Calculated properties

Calculations on ordered Cd0.6Zn0.4S0.8Se0.2 [R3m, rhombohedral] with PBE0+SOC yield a calculated electronic band gap of 2.26 eV.
Calculations on SrCa2O3 [P-3m1, trigonal] (at 6 gigapascals) with PBEsol yield a calculated electronic band gap of 3.24 eV.